Simulation summary

When a Zn atom (with a share of the trapped electrons; neighbours O at 2.02, 2.04 and 2.05 Å; nearest metal In at 2.52 Å; 3.48 Å from the defect) at interstitial H (charge -1; as a hydroxyl; nearest metals Zn at 2.6 Å, Ga at 2.7 Å, In at 2.7 Å, Zn at 2.8 Å and Ga at 2.8 Å) in glassy InGaZnO4 is calculated with LAK on r2SCAN geometries (remark: such values missed their lab check; a learned potential made the glass; metals trap two of the electrons, and in HSE06 such forms are almost never as stable as charge +1), the ⁶⁷Zn NQCC (C_Q) is 29.9 MHz and the asymmetry η_Q of the quadrupole coupling tensor is 0.49.